Computed values

## Zr3AgZn2 (space group P4/mmm), +1.6% biaxial strain in the (001) plane
PET-MAD-S 1.6 (machine-learned potential) results
remark: without LO-TO splitting
ω_max(Γ): 185 1/cm

## AuAg2In (space group Pmmm)
PET-MAD-S 1.6 (machine-learned potential) results
remark: without LO-TO splitting
ω_max(Γ): 143 1/cm

## orthorhombic Al2SSe2 (space group Imm2)
r2SCAN results
remark: without LO-TO splitting
ω_max(Γ): 491 1/cm

## trigonal Zn8S5Te3 (space group P3m1)
r2SCAN results
remark: without LO-TO splitting
ω_max(Γ): 332 1/cm

## L21 AlPd2Zr, ε_biax = +1% in the (001) plane
MACE-MPA-0 (machine-learned potential) results
remark: without LO-TO splitting
ω_max(Γ): 227 1/cm

## tetragonal Pb4NiIr (space group P4/mmm)
HSE06 results
remark: without LO-TO splitting
ω_max(Γ): 127 1/cm

## trigonal MoWSi2C4 (space group P3m1)
PET-OMat-S (machine-learned potential) results
remark: without LO-TO splitting
ω_max(Γ): 787 1/cm

## SnSi4C5 (space group I-4)
PBEsol results
remark: without LO-TO splitting
ω_max(Γ): 816 1/cm

## monoclinic TaSn2Se4Te2 (space group C2/m), ε_biax = +0.5% in the (001) plane
r2SCAN+D3(BJ) results
remark: without LO-TO splitting
ω_max(Γ): 217 1/cm

## trigonal Cu2Mg2Ca3As4 (space group P-3m1)
r2SCAN results
remark: without LO-TO splitting
ω_max(Γ): 306 1/cm

## hexagonal Ni3La2Ge (space group P-6m2), ε_biax = +1% in the (0001) plane
r2SCAN results
remark: without LO-TO splitting
ω_max(Γ): 226 1/cm

## V3S2Se4 (space group P-3m1), on the lattice of Sn3S2Se4
r2SCAN+D3(BJ) results
remark: without LO-TO splitting
ω_max(Γ): 241 1/cm